Computed values

crystal & space group & functional & remark & heat of formation [eV/atom] \\
\hline
Lu2Ge2O7 & C2/m & LDA & doubtful: it includes the strain energy of another functional's geometry & -2.89 \\